Calculated properties

formula  space group  functional  net spin moment [Bohr magnetons per atom]
LiPtAuZn  I4/mmm  r2SCAN+rVV10  0.00